DFT results

[ωB97X-D3(BJ)] gaseous SnCl(NH2)2⁻, singlet, anion of: diamidochlorotin: vibrational zero-point energy = 1.367 eV, lowest harmonic vibrational frequency = 80 1/cm, maximum harmonic wavenumber ν̃_max = 3592 1/cm
[ωB97X-D3(BJ)] gaseous Si(NCO)⁻, triplet, anion of: (isocyanato)silicon: vibrational zero-point energy = 0.347 eV, lowest harmonic vibrational frequency = 98 1/cm, maximum harmonic wavenumber ν̃_max = 2339 1/cm
[ωB97X-D3(BJ)] gaseous AlMe2(OtBu), name: (tert-butoxo)dimethylaluminium: vibrational zero-point energy = 5.398 eV
[ωB97X-D3(BJ)] gaseous BMe2F⁺, doublet, cation of: fluorodimethylborane: vibrational zero-point energy = 2.088 eV
[ωB97X-D3(BJ)] gaseous Ru(EtCp)Et(CO)2⁺, doublet, cation of: dicarbonyl(ethyl)(ethylcyclopentadienyl)ruthenium: vibrational zero-point energy = 6.120 eV
[ωB97X-D3(BJ)] gaseous YCl2(NHMe), name: dichloro(methylamido)yttrium: vibrational zero-point energy = 1.511 eV
[ωB97X-D3(BJ)] gaseous TaCl5(OH2), name: aquapentachlorotantalum: vibrational zero-point energy = 0.879 eV
[ωB97X-D3(BJ)] gaseous MgCpH, name: (cyclopentadienyl)hydridomagnesium: vibrational zero-point energy = 2.436 eV
[ωB97X-D3(BJ)] gaseous TiCl(OH)2⁺, singlet, cation of: chlorodihydroxotitanium: vibrational zero-point energy = 0.742 eV, lowest harmonic vibrational frequency = 99 1/cm, maximum harmonic wavenumber ν̃_max = 3847 1/cm
[ωB97X-D3(BJ)] gaseous Ti(NH2)(NMe2)⁻, doublet, anion of: amido(dimethylamido)titanium: vibrational zero-point energy = 2.821 eV
[ωB97X-D3(BJ)] gaseous Mo(CO)5(PMe3), name: pentacarbonyl(trimethylphosphine)molybdenum: vibrational zero-point energy = 4.293 eV
[ωB97X-D3(BJ)] gaseous SnH2F2⁺, doublet, cation of: difluorodihydridotin: vibrational zero-point energy = 0.354 eV, lowest harmonic vibrational frequency = 170 1/cm, maximum harmonic wavenumber ν̃_max = 2067 1/cm
[ωB97X-D3(BJ)] gaseous RuCpCl⁺, doublet, cation of: chloro(cyclopentadienyl)ruthenium: vibrational zero-point energy = 2.369 eV
[ωB97X-D3(BJ)] gaseous RhO⁻, triplet, anion of: rhodium monoxide: vibrational zero-point energy = 0.052 eV, harm. freq. = 834 1/cm
[ωB97X-D3(BJ)] gaseous FeCp2⁺, doublet, cation of: bis(cyclopentadienyl)iron: vibrational zero-point energy = 4.682 eV
[ωB97X-D3(BJ)] gaseous Rh(OMe)⁻, doublet, anion of: methoxorhodium (remark: a ground state's spin is unsure): vibrational zero-point energy = 1.074 eV, lowest harmonic vibrational frequency = 132 1/cm, maximum harmonic wavenumber ν̃_max = 2908 1/cm
[ωB97X-D3(BJ)] gaseous SiF3(NH3)⁻, singlet, in loosely held pieces, anion of: amminetrifluorosilicon: vibrational zero-point energy = 1.175 eV, lowest harmonic vibrational frequency = 61 1/cm, maximum harmonic wavenumber ν̃_max = 3576 1/cm
[ωB97X-D3(BJ)] gaseous NiOF⁻, triplet, anion of: fluorooxonickel: vibrational zero-point energy = 0.112 eV
[ωB97X-D3(BJ)] gaseous Mg(vinyl)2⁺, doublet, cation of: divinylmagnesium: vibrational zero-point energy = 2.180 eV
[ωB97X-D3(BJ)] gaseous GaMe2Ph, name: dimethyl(phenyl)gallium: vibrational zero-point energy = 4.429 eV
[ωB97X-D3(BJ)] gaseous CF2Cl⁻, singlet, anion of: chlorodifluoromethyl radical: vibrational zero-point energy = 0.212 eV
[ωB97X-D3(BJ)] gaseous AlMe2F, name: fluorodimethylaluminium: vibrational zero-point energy = 2.006 eV
[ωB97X-D3(BJ)] gaseous CrCp⁺, quintet, cation of: (cyclopentadienyl)chromium: vibrational zero-point energy = 2.259 eV
[ωB97X-D3(BJ)] gaseous SF3Cl⁺, doublet, in loosely held pieces, cation of: chlorotrifluorosulfur: vibrational zero-point energy = 0.284 eV, lowest harmonic vibrational frequency = 87 1/cm, maximum harmonic wavenumber ν̃_max = 993 1/cm